| Compound | Symmetry | Case | Functional | Remark | Theoretical energy band gap [eV] |
|---|---|---|---|---|---|
| BaSe2 (barium diselenide) | #139 | - | DFT-PBE | - | 1.03 |
| MoFeCuMg | P4mm | on the lattice of MoFeCuIn | DFT-PBEsol | - | 0.00 |
| SnGe3Si2N8 | #6 | (001)-plane biaxial strain: +1.2% | HSE06@PBE | - | 3.61 |
| NiAgIn4 | #97 | - | DFT-PBE | - | 0.00 |
| VCrI6 | - | atomically thin sheet | DFT-HSE06 | doubtful: the run may have ended in a false, metastable or unconverged electronic or spin state | 0.00 |
| SnWO5 | #6 | +1.5% shear, axes [001] and [010] | HSE06@PBE | doubtful: the cells may differ in a second way, such as a distortion that only some of them made, so their differences needn't come from the stated change | 2.40 |
| ZnAl2Se4 | - | sheet, on the lattice of ZnAl2S4 | HSE06@PBE | - | 1.53 |
| Pb3ZrTi2O9 | #65 | - | HSEsol | - | 3.25 |